Compound; Space group; System; Theory; Remark; Result
a parallel bilayer of Sb2Te3 in AbCaB AbCaB stacking; -; sites lettered from the bottom, anions in capitals; LDA; not checked against measurements; calculated E_gap 0.39 eV
amorphous Ga-Zn-O with Ga:Zn = 1:2; -; "O atom (bonded to 1 Ga and 2 Zn; 3.27 Å from the defect) at an O vacancy holding one H (charge -1; as H on metal; the missing O was bonded to 3 Ga; nearest metals Ga at 1.5 Å, Ga at 1.9 Å, Ga at 2.0 Å, Zn at 2.5 Å and Zn at 3.4 Å)"; r²SCAN; "not checked against measurements; a learned potential made the glass; it may ionize in a larger cell; metals trap two of the electrons, and in HSE06 such forms are almost never as stable as charge +1; without the cell's charged background, about 0.2 eV higher per unit of positive charge; with the core hole its sign may differ"; "initial-state chemical shift of the O 1s binding energy from its mean in the defect-free film -1.02 eV; defect-induced initial-state shift in the O 1s binding energy of the same atom -0.43 eV"
(101) face of α-cristobalite (SiO2) bearing 4.9 single silanols (≡Si–OH) per square nanometre; -; "reaction La-O-H* + ZnEt2 → La-O-ZnEt* + C2H6 (next cycle's ligand exchange; following O-H* + LaCp3 → O-La(C5H5)2* + CpH and then O-La(C5H5)2* + H2O → O-La(C5H5)(OH)* + CpH and then O-La(C5H5)(OH)* + H2O → O-La(OH)2* + CpH; the grafted La is bonded to two O and two OH of the surface), calculated in a cell of 1.63 square nanometers"; HSE06-D3(BJ)//r²SCAN+rVV10; the starting surface has a lower form; vacuum-aligned lowest empty level of the slab after reaction and purge of any gaseous product -1.18 eV
gas-phase reaction MoOCl4 + SiH3OSiOSiH3 → MoO(SiCl(OSiH3)2)Cl3; -; "second reactant: a molecular model of a twofold Si, which is a silylene; surface modeled: silica"; PBE0-D3(BJ)//ωB97X-D3(BJ); not checked against measurements; ΔH of reaction at 298 K -228.5 kJ mol⁻¹
HfO2/SiO2 on Si(001) (model 2); -; "Si dangling bond (backed by two Si and one O) with added F (charge 0; at the Si/SiO2 interface at the channel's lower face; nearest its centre are Si at 0.8 Å, F at 0.8 Å and O at 2.0 Å) in a stack"; PBEsol on HSE06 geometries; "atoms' shifts narrowly missed their lab check; one small model of the interface"; "O 1s ΔBE due to the defect (initial state, single atom, r = 4.4 Å from the defect centre) 0.02 eV; Si 2p ΔBE due to the defect (initial state, single atom, r = 4.4 Å from the defect centre) 0.00 eV"
monoclinic HfO2; P21/c; Ca on Hf's site next to a vacancy of O, on the O site with 3 Hf neighbours at a mean 2.08 Å, net spin 1 μB at charge -1 and 0 μB at charge -2, in a metastable form at charge -2; r²SCAN + one-dimensional multiphonon theory with HSE06 coupling; such values missed their lab check badly, and real capture can be far faster; σn (direct multiphonon, 300 K, q = -1) 9.2e-19 cm²
amorphous In-Ga-Zn oxide (In:Ga:Zn = 1:4:1); -; "O atom (bonded to 2 Ga and 1 Zn; 3.78 Å from the defect) at interstitial H (charge -1; as H on metal; nearest metals In at 1.9 Å, In at 2.1 Å, Ga at 2.8 Å, In at 3.0 Å and Ga at 3.0 Å)"; HSE06 on r²SCAN geometries; "such values missed their lab check; a learned potential made the glass; usually not the lowest form at this charge"; C_Q(¹⁷O) 4.18 MHz
bare GaN(10-10) surface; -; F atom (bonded to Xe) of intact adsorbed XeF2, θ = 1.01 nm⁻²; r²SCAN+rVV10; at best metastable, as a reacted form is lower; "d(F–Xe) 1.99 angstrom; height z (z = 0 at the top heavy atom of the adsorbate-free surface) 3.6 angstrom"
TaC; Fm-3m; Ca diffusion via vacancies, substituting for Ta, as a complex with a vacant Ta site; optB86b-vdW on r²SCAN geometries; not checked against measurements; binding energy of the solute–vacancy pair (positive values mean binding) -0.11 eV
reaction (Cp)* → cyclo[CCHCHCHCH]* + H* on Si-terminated hexagonal MoSi2(10-11); -; -; RPBE//rev-vdW-DF2; -; forward activation barrier from the adsorbed reactant 1.52 eV
hydrogen-terminated germanium (111) with one Ge-H bond per top-layer atom; -; etch step (*Ge)SiH(OH)2 + HF(g) + H2O(g) → *GeH + H2O(g) + SiHF(OH)2(g) (HF breaking the last Si-Ge back bond, with H2O as the proton's relay), computational cell spanning 1.25 nm² in the surface plane; r²SCAN+rVV10; this method missed its lab check on barriers; "E_act (adsorbed reactants → TS) 1.01 eV; energy of the transition state with respect to the infinitely separated reactants -0.16 eV; reverse activation barrier with respect to the adsorbed final state 1.75 eV"
otherwise H-terminated Si(110); -; band of the Si-H stretch of SiH bonded to Ge and two Si (one mode per cell) beside the reacting site before the step Si2H6(g) → Si2H5* + H* (at two bonded surface atoms (bare Ge and bare Ge)), cell covering 1.3 square nanometres; PBEsol; not checked against measurements; surface-normal component of the infrared intensity per cell 8.6 km/mol
zircon-type HfSiO4; -; B_{Si}–Ti_{Hf}, charge -1, atom: B with 4 O at 1.48 to 1.52 Å, part of the defect; HSE06 ΔSCF on r²SCAN geometries; such values missed their lab check, which had only other elements; B 1s XPS chemical shift vs. B on the Si site (q = -1) 0.13 eV
Ti2AlN; P63/mmc; O trapped at a vacancy of Ti, O next to 3 Al and 1 Ti, including the vacancy's formation, O taken from O2 gas, removed Ti referred to the pure element; r²SCAN; not checked against measurements; "energy of solution ΔE_sol (ZPE not included) -0.33 eV; E_sol (with ZPE) -0.29 eV"
reaction cyclo[C(CH3)(NCH3)N(CH3)SiH2]* → SiH2N(C(CH3)(NCH3))(CH3)* on Ni/Si-terminated NiSi(010) (axes b < a < c); -; -; harmonic transition-state theory on r²SCAN+rVV10//rev-vdW-DF2; "the same calculation in rev-vdW-DF2 missed its lab check on barriers; a bond is so stretched that an adsorbate may be little more than its pieces; the barrier may be far too high, as the path may not begin at the reactant's lowest pose; the path may not begin at the reactant's pose"; "log10 of the rate constant of the forward reaction in s⁻¹ at 200 °C 9.4; log10 of the rate constant of the forward reaction in s⁻¹ at 300 °C 10.1; log10 of the rate constant of the forward reaction in s⁻¹ at 400 °C 10.6"
the reaction MoOI4* → MoOI3* + I* on Si-terminated Mo5Si3(110); -; -; harmonic transition-state theory on rev-vdW-DF2; this method missed its lab check on barriers; "log10 of the rate constant of the forward reaction in s⁻¹ at 200 °C 11.9; log10 of the rate constant of the forward reaction in s⁻¹ at 300 °C 12.0; log10 of the rate constant of the forward reaction in s⁻¹ at 400 °C 12.1; base-10 logarithm of the per-site reverse rate constant in s⁻¹ at 300 °C and unit coverages 0.7; log10 γ at 300 °C, γ = reaction probability per gas-surface collision 0.0"